Simulation summary

Formula	Symmetry	Case	Theory	Isomeric shift of ruthenium referred to Ru metal [mm/s]	Ru Mössbauer quadrupole coupling constant e²qQ [mm/s]	Vzz(Ru) [×10²¹ V/m²]	Asymmetry parameter of the electric field gradient at Ru
RuTlCl₆	C2/c, no. 15	Ru-99 Mossbauer data	r2SCAN+rVV10	-0.21	-0.26	-3.42	0.30